{"compound": "Al6PtCo3Ru2", "space_group": "P4/mmm", "method": "LDA", "net magnetic moment [μB per atom]": 0.00}
{"compound": "TaVCo2", "space_group": "P21/m", "system": "on the lattice of TaNbCo2", "method": "PBEsol", "calculated band gap [eV]": 0.00}